Q: What does ωB97M-V//PBE0-D3(BJ) give for the gas-phase reaction BHF2 → BF2 + H (remark: not checked against measurements)?
A: The reaction enthalpy at 298 K is 458.3 kJ/mol.

Q: What does DD-PBE0 on HSE06 geometries give for the complex formed by a Ga vacancy and Ge incorporated on the Ga sublattice (V_Ga–Ge_Ga) in monoclinic Ga2O3 (charge 0, spin 1, on the Ga site with 4 O at a mean 1.84 Å and the Ga site with 4 O at a mean 1.84 Å, about C2h symmetry, nucleus: Ga with 4 O at 1.83 to 1.86 Å, 4.28 Å from the atom with the most spin, mean of 2 alike)?
A: The quadrupole coupling eQVzz/h of ⁶⁹Ga is 15.4 MHz and the net spin on the atom (in its Voronoi cell) is 0.000 electrons.

Task: estimate the rev-vdW-DF2 on r2SCAN+rVV10 geometries result for the reaction Si-O + H2O → Si-OH + H-O of one molecule with one Si-O bond in FSG (SiOF) with 7 at.% F (modeled as Si36F8O68) (minimum over the sampled bonds of this type) (remark: the same calculation in r2SCAN+rVV10 missed its lab check on reaction energies; the glass is a bond-switching model).
Answer: reaction energy (from the free gas and the empty glass, negative if favourable) -0.42 eV

Q: What does optB88-vdW//r2SCAN+rVV10 give for the reaction [C6H13S]* + Mo(CO)6 → [C6H13S]Mo(CO)5* + CO at a full inhibitor layer of hexanethiol (bound by HexSH → C6H13S* + ½ H2; 6.1 per nm²), less one molecule per cell, on bare W(110) (1.48 nm² cell) (remark: not checked against measurements; other bonds change too; the reference layer relaxed to a lower form)?
A: The reaction energy (from the separated reactants to the adsorbed products) is -1.39 eV and the reaction energy (from the separated reactants to the separated products) is 0.01 eV.

Q: What does RPBE ΔSCF on r2SCAN+rVV10 geometries give for a C atom (in C4F5; bonded to 2 C, and to Ni of the surface) of reacted hexafluorobutadiene (split into C4F5 (on Ni and Si) and F (on Si)) on clean NiSi(010) (Pnma setting, b the shortest axis) (adsorbed at a surface density of 0.89 × 10¹⁴ per cm²) (remark: not checked against measurements; the thin slab distorts; the surface is metastable, as it has a lower form; other products may be lower)?
A: The core-level C 1s binding-energy shift (relative to C bonded to 2 C and F in gaseous C4F6, after adding the adsorbate-free surface's work function) is -6.16 eV.

Task: estimate the HSE06//r2SCAN+rVV10 result for the removal of one surface atom as SiBr(g) on Br-exchanged Si(100)-(2×1):H (one H per dimer atom) with 0.8 H per nm² converted to Br (cell area 1.18 nm²) (remark: not checked against measurements; an upper bound).
Answer: removal energy (at the easiest site found, with any ligands taken from the surface) 6.18 eV

Task: estimate the r²SCAN result for N on O's site in amorphous In-Ga-Zn oxide (In:Ga:Zn = 2:1:1) (charge 0, with N bonded to Ga at 1.93 Å, In at 2.12 Å, In at 2.25 Å) (remark: a learned potential made the glass).
Answer: Bader charge of that N -1.15 e

Q: What does r2SCAN+rVV10 give for wurtzite AlN with Ga on 8.33% of the cation sites (stress-free, one quasi-random Al44Ga4N48 cell) (remark: this method missed its lab check)?
A: The electromechanical coupling kt² is 6.0 %.

Task: estimate the PBEsol result for Cr migration by the interstitial mechanism in InGaZnO4 (P2/m) (with its cations ordered, path: the lowest for long-range travel along one line, charge +3) (remark: depends on the cell's size; a rival form or path lies close; the supercell may bias an open shell's anisotropy; not checked against measurements).
Answer: slope of the migration barrier with tensile biaxial strain in the (001) plane -186 meV/% and slope of the migration barrier with tensile strain under uniaxial stress along [100] -106 meV/%

Task: estimate the ωB97M-V without VV10//ωB97X-D3(BJ) result for gaseous Al(NCO) (name: (isocyanato)aluminium) (remark: not checked against measurements).
Answer: mean static electronic polarizability 8.97 Å³

Task: estimate the r2SCAN+rVV10 result for the reaction O-Hf(NMe2)3* + H2O → O-Hf(NMe2)2(OH)* + HNMe2 (co-reactant's ligand exchange; following O-H* + Hf(NMe2)4 → O-Hf(NMe2)3* + HNMe2; the grafted Hf is bonded to one O and one OH of the surface) on amorphous HfO2 with 6.7 OH/nm² (surface supercell of 1.19 nm²) (remark: one patch of a glass that a learned potential made).
Answer: length of the new Hf-O bond in the product 2.10 Å

Task: estimate the r2SCAN with a full core hole result for an O atom (neighbours Ga at 1.89 Å (which has 4 O), Ga at 2.11 Å (5 O), In at 2.16 Å (5 O), Zn at 2.17 Å (4 O); 1.68 Å from the defect) at an O vacancy (charge +2; the missing O was bonded to 1 In, 1 Ga and 1 Zn; nearest metals Zn at 2.0 Å, Ga at 2.5 Å, In at 2.5 Å, Zn at 3.2 Å and Ga at 3.6 Å) in amorphous In-Ga-Zn oxide (In:Ga:Zn = 4:2:3) (1 eV broadening, energy scale calibrated to ZnO's measured peak) (remark: such values missed their lab check; a learned potential made the glass).
Answer: onset of the O K-edge absorption (where the cross-section reaches 0.25 Mb) 532.65 eV, centroid of the O K-edge absorption (over 528 to 548 eV) 538.38 eV, peak energy of the O K-edge absorption (1st of 2 peaks) 534.2 eV and peak energy of the O K-edge absorption (2nd of 2 peaks) 537.6 eV